{"formula": "the reaction Mo((CH3)3CN)2Cl2* + Zn* → Mo((CH3)3CN)2Cl* + ZnCl* on Mo(110)", "xc": "RPBE//rev-vdW-DF2", "remark": "this method puts whole depositions too far uphill", "energy of reaction with all species adsorbed separately [eV]": 0.41}
{"formula": "otherwise hydrogen-terminated Si(001) 2x1 surface", "case": "reaction GeH2(g) → GeH2* (addition to dangling bonds; the Ge atom bridges the two sites) at the two atoms of one dimer (bare Ge and bare Ge), cell cross-section 2.36 nm² parallel to the surface", "xc": "ωB97M-V//r2SCAN+rVV10 with a CCSD(T) cluster correction", "remark": "not checked against measurements", "energy change on going from the separated reactants to the product [eV]": -2.72}
{"formula": "*TiBr2 → *TiBr + *Br on Al3Ti(110) (Al-terminated)", "xc": "r2SCAN+rVV10//rev-vdW-DF2", "remark": "this method puts whole depositions too far uphill; the program warned about an electronic state", "energy of reaction with all species adsorbed separately [eV]": 0.54}
{"formula": "the reaction CH2CH* → CH2* + CH* on Si-terminated hexagonal MoSi2(10-11)", "xc": "rev-vdW-DF2", "remark": "not checked against measurements", "energy of reaction with all species adsorbed separately [eV]": -0.13}
{"formula": "clean amorphous HfO2", "case": "reaction HfCl4 → HfCl3* + Cl* at a full inhibitor layer of (dimethylamino)trimethylsilane (bound by SiMe3(NMe2) → SiC3H9* + C2H6N*; 0.8 per nm²), cell footprint 1.19 nm²", "xc": "rev-vdW-DF2//r2SCAN+rVV10", "remark": "not checked against measurements; one patch of a glass that a learned potential made", "reaction energy with the products still adsorbed, referenced to the separated reactants [eV]": -2.84}
{"formula": "amorphous Ta2O5 with 4.7 OH per nm²", "case": "reaction [C4H9S]* + Hf(NMe2)4 → NMe2* + [C4H9S]Hf(NMe2)3 (Hf(NMe2)4 = tetrakis(dimethylamido)hafnium) at a full inhibitor layer of butanethiol (bound by BuSH + OH* → C4H9S* + H2O; 3.1 per nm²), 1.27 nm² cell", "xc": "ωB97M-V//r2SCAN+rVV10", "remark": "not checked against measurements; one patch of a glass that a learned potential made; the slab has a lower form", "reaction energy including product desorption, relative to the separated reactants [eV]": -0.07}
{"formula": "silicon-rich a-SiN:H ([H] = 13 at.%, cell composition Si52N56H16)", "case": "reaction Si-N + HF → Si-F + H-N of one molecule with one Si-N bond, one representative 1.75 Å bond, attacked Si coordinated by 1 H and 3 N, leaving N by 3 Si at 108° and 125° to that bond", "xc": "PBE0-D3(BJ) on r2SCAN+rVV10 geometries", "remark": "the same calculation in r2SCAN+rVV10 missed its lab check on reaction energies; the glass is a bond-switching model; the attacked bond doesn't fully break", "ΔE_r with respect to the isolated gas molecule and the empty glass host (exothermic if < 0) [eV]": 0.36}
{"formula": "otherwise H-covered 4H-SiC(000-1) with bilayer steps", "case": "reaction Br* + H* → HBr(g) (recombinative desorption) at an atom of a step's edge and a top atom bonded to it (Si-Br and C-H), 2.62 nm² cell", "xc": "ωB97M-V//r2SCAN+rVV10", "remark": "not checked against measurements", "reaction energy to the separated products [eV]": 4.03, "ΔE(ads. products), pre-desorption reaction energy [eV]": 3.73, "desorption energy of the gas-phase product [eV]": 0.30}
{"formula": "*AlBrCl → *AlCl + *Br on the Al/Sc-terminated Al3Sc(111) facet", "xc": "RPBE//rev-vdW-DF2", "remark": "this method puts whole depositions too far uphill", "energy of reaction with all species adsorbed separately [eV]": -0.17}
{"formula": "clean (110) facet of Cu", "case": "reaction SiMe3(NMe2) → C5H14NSi* + H* (by C-H scission; SiMe3(NMe2) = (dimethylamino)trimethylsilane), cell footprint 1.08 nm²", "xc": "rev-vdW-DF2//r2SCAN+rVV10", "remark": "not checked against measurements", "E(adsorbed products) − E(separated reactants), with the surface annealed [eV]": -0.79}
{"formula": "amorphous Si3N4, surface groups: 4.3 NH2/nm² + 4.3 NH/nm²", "case": "reaction N-H* + Hf(NMe2)4 → N-Hf(NMe2)3* + HNMe2 (Hf(NMe2)4 = tetrakis(dimethylamido)hafnium) at a full inhibitor layer of HCOOH (bound by HCOOH + NH2* → CHO2* + NH3; 4.3 per nm²), cell footprint 1.16 nm²", "xc": "r2SCAN+rVV10", "remark": "not checked against measurements; its edge-sharing tetrahedra may be unusually reactive; one patch of a glass that a learned potential made; the slab has a lower form", "reaction energy with the products still adsorbed, referenced to the separated reactants [eV]": -1.25}
{"formula": "clean (110) facet of W", "case": "reaction Ru(tmm)(CO)3 → C7H5O3Ru* + H* (by C-H scission; Ru(tmm)(CO)3 = tricarbonyl(trimethylenemethane)ruthenium) at a full inhibitor layer of trimethoxy(propyl)silane (bound by Si(nPr)(OMe)3 → SiC5H13O2* + CH2O* + ½ H2; 2.0 per nm²), cell footprint 1.48 nm²", "xc": "r2SCAN+rVV10", "remark": "not checked against measurements; the inhibitors move aside, over an unknown barrier", "reaction energy with the products still adsorbed, referenced to the separated reactants [eV]": 0.18}
{"formula": "splitting of surface-bound SiH into adsorbed hydrogen and silicon atoms on Ru(10-11)", "xc": "r2SCAN+rVV10//rev-vdW-DF2", "remark": "not checked against measurements", "energy of reaction with all species adsorbed separately [eV]": -0.42}
{"formula": "the reaction SiF2* → SiF* + F* on Si-terminated Mo5Si3(110)", "xc": "RPBE//rev-vdW-DF2", "remark": "not checked against measurements", "energy of reaction with all species adsorbed separately [eV]": 0.50}
{"formula": "H scission step AlH3(N(CH3)3)* → AlH2(N(CH3)3)* + H* on the (0001) facet of Co", "xc": "RPBE//rev-vdW-DF2", "remark": "this method puts whole depositions too far uphill", "energy of reaction with all species adsorbed separately [eV]": -0.14}
{"formula": "elementary step AlH3I* + * → AlH2I* + H* on θ-CuAl2(001) with Al termination", "xc": "RPBE//rev-vdW-DF2", "remark": "this method puts whole depositions too far uphill", "energy of reaction with all species adsorbed separately [eV]": 0.27}
{"formula": "*PF2 → *PF + *F on the Co/Si-terminated CoSi(100) facet", "xc": "optB88-vdW//rev-vdW-DF2", "remark": "not checked against measurements", "energy of reaction with all species adsorbed separately [eV]": -0.45}
{"formula": "*CH3NH → *CH3N + *H on the Ni/Si-terminated NiSi(111) facet", "xc": "optB88-vdW//rev-vdW-DF2", "remark": "not checked against measurements", "energy of reaction with all species adsorbed separately [eV]": -0.32}
{"formula": "H-terminated Si(100)-(2×1), one H per dimer atom", "case": "etch step (*Si)SiH3 + *Si-H → *Si-*Si + SiH4(g), where the two that stay were already bonded before the step (SiH4 leaving, with a neighbour's H; once the site has reacted with 2 H2), simulation cell with a 1.18 nm² cross-section parallel to the surface", "xc": "HSE06-D3(BJ)//r2SCAN+rVV10", "remark": "r2SCAN+rVV10 missed its lab check on desorption", "reaction energy to the separated products [eV]": 1.96}
{"formula": "surface reaction MoNI3(ads) + H(ads) → MoNI2(ads) + HI(ads) on Mo/N-terminated β-Mo2N(001)", "xc": "RPBE//rev-vdW-DF2", "remark": "this method puts whole depositions too far uphill; the program warned about an electronic state", "energy of reaction with all species adsorbed separately [eV]": 1.74}
{"formula": "cleavage of chlorine from surface-bound SiCl3, with SiCl2 and Cl both staying adsorbed, on tetragonal WSi2(112) terminated by silicon", "xc": "rev-vdW-DF2", "remark": "not checked against measurements", "energy of reaction with all species adsorbed separately [eV]": -0.40}
{"formula": "*AlHI2 → *AlHI + *I on the Al/Ir-terminated IrAl(110) facet", "xc": "optB88-vdW//rev-vdW-DF2", "remark": "this method puts whole depositions too far uphill; a bond is so stretched that an adsorbate may be little more than its pieces", "energy of reaction with all species adsorbed separately [eV]": -0.34}
{"formula": "1,3-cyclohexadiene dissociation (C6H8* → cyclo-CH2CHCHCHCHCH* + H*) on Ir(211)", "case": "chd: 1,3-cyclohexadiene", "xc": "optB88-vdW//rev-vdW-DF2", "remark": "not checked against measurements", "energy of reaction with all species adsorbed separately [eV]": -0.42}
{"formula": "reaction Al(acac)(CH3)* → Al(acac)* + CH3* on Al/Co-terminated CoAl(110)", "case": "acac: acetylacetonate", "xc": "optB88-vdW//rev-vdW-DF2", "remark": "this method puts whole depositions too far uphill; the program warned about an electronic state", "energy of reaction with all species adsorbed separately [eV]": 0.18}